Simulation summary

Within transition-state theory on rev-vdW-DF2//r²SCAN+rVV10, the reaction MoOF4 → MoF4* + O* at a full inhibitor layer of butanethiol (bound by BuSH → C4H9S* + ½ H2; 5.9 per nm²), less one molecule per cell, on clean Mo(110) (surface cell area 1.54 nm², p = 10 Pa) (remark: not checked against measurements; from a constrained structure, not a true saddle; the adsorbed precursor is ionized, so this holds only at about one per cell; the inhibitors move aside, over an unknown barrier; the rate leaves out the wait in a deeper state, so may be far too fast; the top may be a constrained point on the way into the layer; with estimated vibrations) is found to have a log10 of the site-normalised net rate (s⁻¹) at 250 °C, parallel reactions not considered of 4.2, a log10 of the site-normalised net rate (s⁻¹) at 400 °C, parallel reactions not considered of 4.2 and a log10 of the site-normalised net rate (s⁻¹) at 550 °C, parallel reactions not considered of 3.6.
Within DFT (PBEsol), Ge at a substitutional site (Ge_W) in W (wolfram) in Im-3m, No. 229 (remark: this method missed its lab check) is found to have an Ω_rel of -1.4 Å³, a biaxial strain coefficient of the formation energy, (110) plane, tensile strain positive of 33 meV/% and a strain derivative of the defect formation energy under uniaxial tension along [100] of 12 meV/%.
The reaction HI(g) → I(surface) + 1/2 H2(g) on Cu(100) surface carrying 1.0 adsorbed iodine atoms per nm², with no termination before adsorption (in-plane supercell area: 1.01 nm2) was studied in r²SCAN+rVV10 (remark: this method missed its lab check), where its mean differential reaction energy over the range from zero to this coverage equals -2.21 eV.
The reaction Ru(EtCp)(dmpd) → C14H19Ru* + H* (by C-H scission; Ru(EtCp)(dmpd) = (2,4-dimethylpentadienyl)(ethylcyclopentadienyl)ruthenium) at a full inhibitor layer of aniline (bound by aniline → C6H6N* + ½ H2; 1.9 per nm²), less one molecule per cell, on clean Ru(0001) (1.57 nm² periodic slab model) was studied in rev-vdW-DF2//r²SCAN+rVV10 (remark: not checked against measurements), where its apparent activation energy relative to the separated reactants equals -0.89 eV, its transition-state energy relative to the adsorbed state equals 0.17 eV, its shift of the transition-state energy by the inhibitor, inhibited less uninhibited surface, each at its best site equals 0.27 eV and its reaction energy with the products still adsorbed, referenced to the separated reactants equals -1.71 eV.
the gas-phase dissociative electron attachment e⁻ + W(vinyl)Cl5 → WCl5 + C2H3⁻ was studied in PBE0-D3(BJ)//ωB97X-D3(BJ) (remark: not checked against measurements), where its thermochemical onset at 0 K equals 0.89 eV.
the gas-phase dissociation AlMe(NHtBu)⁻ → Al(NHtBu) + CH3⁻ was studied in ωB97M-V//ωB97X-D3(BJ) (remark: not checked against measurements), where its E_diss at 0 K equals 2.55 eV.
Se-site P in free-standing 1T-HfSe2 single layer was studied in rev-vdW-DF2 (remark: depends on the cell's size; a lower bound, as the guest's own compounds aren't counted; not checked against measurements), where its charge-neutral formation energy, Hf-rich limit, P from black phosphorus equals -0.15 eV and its charge-neutral formation energy, Se-rich limit, P from black phosphorus equals 1.76 eV.
Within LC-ωPBE-D3(BJ)/SMD//B3LYP-D4 with no outer waters, the complex formation equilibrium NH2OH + [Co(H2O)6]²⁺ ⇌ [Co(NH2OH)(H2O)5]²⁺ + H2O in aqueous medium (ligand, in any protonation state: hydroxylamine) (remark: the same calculation in ωB97M-V/SMD missed its lab check; the method's mean absolute error on like measurements is 8.8 log units) is found to have a lg K for complex formation at 25 °C of 1.7.
An O atom (bonded to 1 Al at 1.83 Å and 2 Hf at 2.06 to 2.12 Å; 1.6 Å from the defect's centre; 1.3 Å into the amorphous HfO2 from the interface) at an O vacancy (charge +2; 1.7 Å into the amorphous HfO2 from the interface) in a stack of amorphous Al2O3 with an amorphous HfO2 overlayer was studied in PBEsol ΔSCF on HSE06 geometries (remark: atoms' shifts narrowly missed their lab check; one small model of the interface; includes a wider rearrangement of the stack), where its E_B − ⟨E_B⟩ for O 1s (average taken inside the amorphous HfO2 without the defect) equals 0.87 eV, its initial-state (IS) core-level shift ΔE_IS of O 1s, with the mean binding energy inside the defect-free amorphous HfO2 taken as zero equals 0.58 eV and its ΔBE(O 1s), final-state component, w.r.t. avg. BE inside defect-free a-HfO2 equals 0.29 eV.
A pair made of an interstitial H atom and a substitutional C impurity at the O site (H_i–C_O) in monoclinic hafnium(IV) oxide (charge +1, at a 3-fold site of O, C1 symmetry, local vibrational mode: the highest of 3, mainly a stretch of C-H) was studied in RPBE at r²SCAN's lattice, where its harmonic frequency equals 3110 cm-1.
Within r²SCAN with half a core hole, an O atom (neighbours Zn at 1.90 Å (which has 4 O), In at 2.10 Å (6 O), In at 2.16 Å (6 O)) in amorphous indium gallium zinc oxide with an atomic ratio of In:Ga:Zn = 5:1:6 (defect-free, melt-quenched sample 2, broadened by 1 eV, energy scale aligned to the experimental peak of ZnO) (remark: not checked against measurements; a learned potential made the glass) is found to have an O K-edge σ_abs at peak 1 of 2 of 1.19 Mb and an O K-edge XAS peak cross-section (peak 2 of 2) of 1.00 Mb.
Within DFT (PBEsol), the coincidence interface of Al3Sc(111) with Ti(0001) (heterointerface cell of 1:4 surface cells at 0°, Ti lattice strained to fit by -1.6% and -1.6%) (remark: the same calculation in r2SCAN missed its lab check; an idealized interface; its electronic or magnetic state is unsure) is found to have a work of adhesion, W_ad of 3.60 J/m².
The nearest metal to an H on metal at interstitial H (charge -1) in amorphous indium gallium zinc oxide with an atomic ratio of In:Ga:Zn = 3:1:2 was studied in HSE06 on r²SCAN geometries (remark: such values missed their lab check; a learned potential made the glass; some sites aren't minima in HSE06; some sites include a lasting rearrangement of the glass; most sites probably have a lower form), where its zinc-67 quadrupolar coupling magnitude C_Q averaged across 10 sites where the atom is zinc equals 14.4 MHz, its lower end of the range of ⁶⁷Zn C_Q magnitudes across 10 sites occupied by zinc equals 10.6 MHz, its ⁶⁷Zn C_Q magnitude (max of 10 Zn sites) equals 25.3 MHz, its 1σ variation over 10 Zn sites in the unsigned ⁶⁷Zn NMR quadrupolar coupling C_Q equals 4.4 MHz, its size of the quadrupole coupling C_Q of ⁶⁷Zn (mean over the 4 sites where it's bonded to 3 O and 1 H) equals 13.4 MHz and its size of the quadrupole coupling C_Q of ⁶⁷Zn (mean over the 6 sites where it's bonded to 4 O and 1 H) equals 15.1 MHz.
An O atom (bonded to 4 In; 3.69 Å from the defect) at interstitial H (charge +1; as a hydroxyl; nearest metals In at 2.5 Å, In at 2.5 Å, In at 2.7 Å, In at 2.8 Å and In at 2.9 Å) in amorphous In2O3 was studied in r2SCAN meta-GGA (remark: such values missed their lab check; a learned potential made the glass), where its ¹⁷O quadrupolar coupling constant C_Q equals 1.40 MHz and its asymmetry η_Q of the quadrupole coupling tensor equals 0.63.
gaseous NiHCl (name: chlorohydridonickel) was studied in ωB97M-V//ωB97X-D3(BJ), where its contribution of chlorine 3p atomic orbitals to the molecular orbital that loses an electron on vertical ionization equals 83 %, its contribution of nickel 3d atomic orbitals to the molecular orbital that loses an electron on vertical ionization equals 16 % and its root-mean-square orbital radius r_rms of the electron removed by vertical ionization equals 1.4 Å.
the gas-phase reaction BiH2(OMe) → BiH + MeOH was studied in ωB97M(2)//PBE0-D3(BJ) (remark: not checked against measurements; spin-orbit coupling is treated only roughly), where its reaction enthalpy change, ΔH_rxn (298 K) equals 4.6 kJ mol⁻¹.
gaseous SiMe3(SMe) (name: (methanethiolato)trimethylsilane) was studied in ωB97M-V//ωB97X-D3(BJ) (remark: not checked against measurements), where its first vertical ionization energy equals 8.65 eV and its adiabatic ionization energy equals 8.33 eV.
Within r2SCAN meta-GGA, Pd diffusion by exchange with a vacancy in NiAl (nickel monoaluminide) in Pm-3m, No. 221 (Al-site species + V_Al pair, chemical-potential range cut off by elemental precipitation or spontaneous vacancies, stability against other compounds not imposed) (remark: this method missed its lab check; an upper bound; diffusion in real samples may be far faster) is found to have an activation energy of diffusion with equilibrium vacancies, Ni-rich of 3.04 eV and an activation energy of diffusion with equilibrium vacancies, Al-rich of 4.10 eV.
anatase TiO2 with 1 Nd for Ti and 1 F for O in 8 formula units (lowest arrangement found, stress-free, space group Cm, the ideal anatase cell's axes a ≤ b) was studied in r²SCAN+rVV10 (remark: not checked against measurements; the cell is polar, so this may be a frozen ferroelectric's response; its symmetry isn't settled; includes local shifts around the defects), where its ionic polarization P_ion (nominal charges) equals 6.3 μC/cm².
Within r²SCAN+rVV10, the etch step (*N)2(*NH)SiH + HF(g) + H2O(g) → (*N)2SiHF···*NH2 + H2O(g) (HF adding across the Si-N back bond (to *NH), with H2O as the proton's relay) on β-Si3N4(0001) slab capped with 6.0 NH2/nm² and 6.0 NH/nm² (lateral cell size: 1.50 nm²) is found to have an E_HOMO (slab, before reaction, vs. vacuum) of -4.33 eV, a slab LUMO energy vs. vacuum before the reaction step of -0.54 eV and a Δμ_z per cell (TS − initial surface, z pointing out of the surface) of -0.71 e Å.
Within DD-r²SCAN, an interstitial Au atom (Au_i) in diamond cubic elemental silicon in Fd-3m, No. 227 (μ_tot(q = +1) = 0 μB, μ_tot(q = 0) = 1 μB) (remark: one charge is never the lowest (negative U)) is found to have a (+/0) thermodynamic transition level above the valence band edge of 0.95 eV and a (+/0) thermodynamic transition level below the conduction band edge of 0.20 eV.
Within r2SCAN meta-GGA, an O atom (bonded to 3 In and 1 Zn; 3.07 Å from the defect) at interstitial H (charge -1; as H on metal; nearest metals In at 1.7 Å, In at 1.9 Å, In at 2.7 Å, In at 2.8 Å and In at 3.4 Å) in amorphous In-Zn mixed oxide with a molar In-to-Zn ratio of 1:1 (remark: such values missed their lab check; a learned potential made the glass; usually not the lowest form at this charge; the sign means little, as η is near 1) is found to have a ¹⁷O quadrupolar coupling constant C_Q of -3.04 MHz and an asymmetry η_Q of the quadrupole coupling tensor of 1.
Cl⁻ production by DEA to gas-phase SiCl3(SH) with SiCl2(SH) as the neutral fragment was studied in PBE0-D3(BJ)//ωB97X-D3(BJ) (remark: not checked against measurements), where its thermochemical onset at 0 K equals 0.99 eV.
Within ωB97X-D3(BJ), gaseous SiCl2(NMe2)⁺ (singlet, cation of: dichloro(dimethylamido)silicon) is found to have a zero-point energy of 2.415 eV.